First-principles data

Task: estimate the PBEsol result for PtIrNi2Si4 in Pm.
Answer: average distance from the Ir site to its 10 nearest neighbors 2.551 Å